Computed values

formula; space group; case; functional; remark; result
trigonal ordered Cd₀.₅Hg₀.₅Se₀.₇₅Te₀.₂₅; P3m1, No. 156; phosphorus atom occupying a selenium lattice site (next to 1 Cd and 3 Hg), 1 in 12; PET-OMat-S (machine-learned potential); -; ΔE_sub 1.12 eV
Na2TaVSe4; P-6m2; -; DFT-r2SCAN; -; formation energy from the elements -1.05 eV per atom
(110) monoclinic TlInF₃ surface; C2/m, No. 12; 16.7 Å film; r2SCAN+SOC; doubtful: it includes the strain energy of another functional's geometry; surface formation energy 0.25 J/m2
trigonal PtAg; P3̄m1, No. 164; -; DFT-HSE06; doubtful: it includes the strain energy of another functional's geometry; formation energy from the elements -0.01 eV per atom
2H-TaSe2; P63/mmc; Sr substituting for Ta, 1 in 8; r2SCAN+D3(BJ); -; "a-axis lattice constant 3.544 Å; c lattice constant 12.88 Å; avg. dopant–NN distance (6 neighbors) 2.837 Å; change in average atomic volume 4.961 %"
tetragonal dirubidium tetrachlorochromate; I4/mmm, No. 139; -; r2SCAN-L; -; net magnetic moment μ 0.57 μB/atom
monoclinic Sr₅CaSeTe₅; Cm, No. 8; -; DFT-HSE06; -; formation energy from the elements -1.97 eV per atom
orthorhombic Pd₃Cu₃In₂; Pmmm, No. 47; cadmium atom occupying a palladium lattice site (site 2 of 3), 1 in 12; DFT-HSE06; -; electronic DOS in a window of about ±0.4 eV centered on the Fermi energy 0.293 states/eV per atom
(110) cubic CaLaZnIn surface; F4̄3m, No. 216; 10.7 Å film; r2SCAN+SOC; doubtful; electronic DOS in a window of about ±0.2 eV centered on the Fermi energy 0.624 states/eV per atom
Mg7Sn; I4/mmm; -; DFT-r2SCAN; -; formation energy from the elements -0.05 eV per atom
tetragonal MgCuAgI₄; I4̄, No. 82; -; PBEsol+D3(BJ); -; "vL (polycrystal) 2.676 km s⁻¹; transverse elastic wave velocity in the polycrystal 1.226 km s⁻¹; Debye temperature derived from elastic moduli 130.3 K"
monoclinic Sc₃AsTe; P2₁/m, No. 11; -; DFT-PBEsol; -; electronic DOS in a window of about ±0.4 eV centered on the Fermi energy 0.829 states/eV per atom
orthorhombic thallium(I) bromide; -; nanosheet, 1 layer; rev-vdW-DF2; -; IP 5.47 eV
scheelite-type lutetium orthovanadate; I4₁/a, No. 88; platinum atom occupying a vanadium lattice site, 1 in 4; r2SCAN-L; -; "cell spin magnetic moment 1 μ_B; maximum site-projected spin moment 0.343 μ_B"
tetragonal Ba₂MgAl₇; P4̄m2, No. 115; neutral missing aluminum atom (site 3 of 5), 30-atom cell, from the pure elements; DFT-HSE06; doubtful: it includes the strain energy of another functional's geometry; energy of formation 1.27 eV
Ba2GaSnAs; P21/m; (100) surface, 15.0 Å film; DFT-r2SCAN; -; "⟨dNN⟩ 2.793 Å; separation of the film's two opposite outermost atomic planes 12.92 Å; minimum atomic pair distance r_min 2.388 Å"
monoclinic AgVF₆; C2/m, No. 12; neutral missing silver atom, 32-atom cell, from the pure elements; DFT-PBEsol; -; energy of formation 1.31 eV
(010) orthorhombic RhAsS surface; Pca2₁, No. 29; 11.5 Å film; HISS; -; calculated direct band gap 1.093 eV
tetragonal Cs₂AgPbBr₅Cl; I4mm, No. 107; -; DFT (LDA); -; "electronic DOS in a window of about ±0.4 eV centered on the Fermi energy 0.146 states/eV per atom; E_mix (ref. Cs₂AgPbCl₆ and Cs₂AgPbBr₆, both I4/m) 2.698 meV per atom"
monoclinic Ga₆AlP₃As₄; Cm, No. 8; cadmium atom occupying a gallium lattice site (site 3 of 6), 1 in 18; AM05; doubtful; calculated widest gap in the density of states around EF 0.522 eV
Zr₃Se₄Te₂; -; nanosheet; HISS; -; E_vac − E_CBM 4.90 eV
tetragonal Ti₃VCo₄; P4/mmm, No. 123; -; DFT-PBEsol; -; "transverse elastic wave velocity in the polycrystal 2.959 km s⁻¹; Debye temperature derived from elastic moduli 427.2 K"
tetragonal silver aluminium telluride; I4̄2d, No. 122; iron atom occupying an aluminum lattice site, 25% Fe; PBEsol+SOC; doubtful: the moment doesn't fit the electron count, so bands are partly filled on this k-mesh; "cell spin magnetic moment 4.586 μ_B; maximum site-projected spin moment 3.320 μ_B; magnitude of the largest atomic orbital magnetic moment 0.142 μ_B"
orthorhombic NaCa₂TlI₆; Amm2, No. 38; -; DFT-r2SCAN; -; "a-axis lattice constant 11.60 Å; b lattice parameter 4.520 Å; c lattice constant 14.92 Å"